DFT results

compound, symmetry, system, theory, remark, result
H interstitial close to the Ge(110)/GeO2 interface, -, "1.8 Å into the amorphous GeO2 from interface 2, bonded to 1 O at charge +1, bonded to 1 O at charge -1", TASK, "one site in one model; shallow levels aren't counted; the H stays a proton, with its electrons on the stack's own atoms; its depth differs with its charge", ground-state charge state in the p-type limit (E_F at the Ge VBM) 1 e; stable charge state at the Ge CBM -1 e
anatase TiO2, I41/amd, "Sc on Ti's site, net spin 1 μB at charge 0 and 0 μB at charge -1", DD-r²SCAN, "the same atoms are lower as another defect; from an extrapolated curve; such barriers missed their lab check, and real ones can be far lower", Marcus barrier for electron capture in charge state 0 0.48 eV
hydroxylated (-111) face of monoclinic-phase ZrO2 with bridge-bonded OH at an areal density of 4.5 nm⁻², -, "band of the O-H stretch of OH bonded to two Zr (one mode per cell) at the reacting site after the step O-H* + HfCl4 → O-HfCl3* + HCl, 1.3 nm² cell", r²SCAN+rVV10, not checked against measurements; the product may have lower forms, "infrared intensity I_⊥ (per cell, field perpendicular to the surface plane) 22 km/mol"
amorphous SiO2 (4.1 F nm⁻²), -, "etch step (*O)3SiF + H(g) → (*O)2SiHF + *O• (H• breaking the Si-O back bond, from the Si side), at a site where one Si atom starts bonded to F at 1.56, O at 1.61, O at 1.62, O at 1.63 Å, 1.45 nm² cell", r²SCAN+rVV10, "not checked against measurements; one patch of a glass that a learned potential made; one site of one small amorphous model; the surface is metastable, as it has a lower form", adsorption energy before reaction (negative if bound) -0.11 eV; reaction energy from the separated reactants to the product 0.98 eV
near-interface Si dangling bond with two Si and one Ge back-bonds at SiO2 on Si-strained Si0.5Ge0.5(001), -, "0.8 Å into the Si0.5Ge0.5 from interface 2, total charge 0, reaction: Si• + HCl → Si-Cl + H", HISS, one path at one site in one model; not checked against measurements, reaction energy from isolated reactants to isolated products 1.13 eV
zincblende GaAs, -, "Ir(i) center, charge +2, spin 1/2, about Cs symmetry, nucleus: Ir with 4 As at 2.42 to 2.46 Å and 1 Ga at 2.43 Å, part of the defect and with the most spin", PBEsol on HSE06 geometries, "transition-metal guests' couplings missed their lab check; much of the isotropic part may be the PAW potential's error; the PAW potential made test molecules' isotropic parts too large; the orbital term is left out, and may be large; the isotropic part lacks core polarization", ¹⁹³Ir isotropic hyperfine coupling constant A_iso -9.98 MHz
ZnTe (F-43m) with Na on 3.12% of the Zn sites (5.6×10²⁰ cm⁻³), -, "periodic array of neutral dopants, at the undoped r2SCAN+rVV10 lattice, no spin-orbit coupling", TASK on r²SCAN geometries, not checked against measurements, computed undoped host band gap 2.639 eV
reaction Ru(tmm)(CO)3(g) + 4 H2O(g) → Ru(s) + 7 CO(g) + 7 H2(g), -, tmm: trimethylenemethane, r²SCAN+rVV10//rev-vdW-DF2, "this method missed its lab check, putting depositions too far uphill", "reaction energy from total electronic energies 9.95 eV; free energy of reaction, ΔG_r, at 200 °C and a partial pressure of 1 bar for each gas 2.56 eV; free energy of reaction, ΔG_r, at 300 °C and a partial pressure of 1 bar for each gas 1.35 eV; free energy of reaction, ΔG_r, at 400 °C and a partial pressure of 1 bar for each gas 0.14 eV"
O interstitial near the interfaces of HfO2 on SiO2 on Si(110), -, "1.1 Å into the amorphous HfO2 from interface 3, the second interface of SiO2 with HfO2, bonded to 3 Hf + 1 O at charge 0, bonded to 2 Hf at charge -2, Fermi level at the VBM of Si, against O2 molecules", r2SCAN meta-GGA, one site in one model; its depth differs with its charge; not checked against measurements, formation energy of the -2 charge state -0.87 eV
4H-SiC, "P6_3mc, No. 186", "v(C)–Ga(Si) center, 4H polytype, charge 0, spin 1/2, on the hexagonal site of Si and the quasi-cubic site of C, about Cs symmetry, nucleus: C with 4 Si at 1.87 to 1.89 Å, 4.88 Å from the atom with the most spin, mean of 2 alike", HSE06 hybrid DFT, -, ¹³C isotropic hyperfine parameter a_iso 24.6 MHz; ¹³C anisotropic hyperfine parameter b (A∥ = a + 2b) 2.89 MHz; local spin population from Voronoi analysis 0.033 electrons; s-orbital spin population in the atom's PAW sphere 0.004 electrons; integrated p spin density inside the atomic PAW sphere 0.014 electrons
OH-covered Al/Cu-terminated η2-CuAl(001) surface (axes b < c < a), -, 1.23 nm² cell, rev-vdW-DF2, "the surface itself rearranges; may be far too high, as forms that rebuild the surface were set aside", "work function at a coverage of 10.6 per nm² 3.85 eV; adsorbate Bader charge, averaged over the adlayer, at 10.6 adsorbates/nm² -0.85 e"
W2N, "I4_1/amd, No. 141", "substrate-free layer, 1.18 nm thick, parallel to the (001) plane, 18 atomic layers, both faces W-terminated and cut 0.14 Å above the next N layer, 300 K, current along the more conductive in-plane <100> axis", r2SCAN meta-GGA, not checked against measurements, width-normalized ballistic conductance at ΔE_F = -0.2 eV 11.2 G₀/nm; width-normalized ballistic conductance at ΔE_F = -0.1 eV 12.5 G₀/nm; width-normalized ballistic conductance at ΔE_F = +0.1 eV 12.0 G₀/nm; width-normalized ballistic conductance at ΔE_F = +0.2 eV 11.6 G₀/nm
reaction Sc(acac)3* → Sc(CH3C(O)CHC(CH2)O)(acac)2* + H* on Al/Sc-terminated Al3Sc(111) precovered with 3.4 C2H5 per nm², -, "2.03 nm² cell, acac: acetylacetonate", r²SCAN+rVV10//rev-vdW-DF2, the same calculation in rev-vdW-DF2 missed its lab check on clean surfaces' barriers; any barrier to entering the layer is left out, energy of the activated complex relative to the reactant in the gas phase -0.35 eV
amorphous In-Ga oxide (In:Ga = 1:5), -, "Ga atom (bonded to 4 O; to 5 O without the defect; 2.20 Å from the defect) at an O vacancy holding one H (charge +1; as H on metal; the missing O was bonded to 4 Ga; nearest metals Ga at 1.9 Å, Ga at 2.2 Å, Ga at 2.3 Å, Ga at 2.5 Å and Ga at 3.3 Å)", r2SCAN meta-GGA, such values missed their lab check; a learned potential made the glass, gallium-71 quadrupolar coupling C_Q 16.1 MHz; η_Q 0.34
"free-standing GeO2(001) (α-PbO2-type parent phase, Pbcn, No. 60, thickness of 8 cation layers)", -, "indexed on a 4.3 × 5.3 × 4.8 Å cell, bare", r²SCAN+rVV10, not checked against measurements; the k-mesh can miss a band edge, electron affinity measured from the bulk E_C to the mean of the two surface vacuum levels 6.30 eV
2H-CdS (P6₃mc) doped with Cl at 6.25% of the S sites (1.2×10²¹ Cl per cm³), -, "periodic array of neutral dopants, at the undoped r2SCAN+rVV10 lattice, no spin-orbit coupling", HSE06 on r²SCAN geometries, this method missed its lab check, c-axis optical effective mass of the undoped host at the same electron density in the rigid-band approximation 0.460 m₀; Drude effective mass transverse to the c axis of the dopant-free host with the same number of electrons in rigid bands 0.493 m₀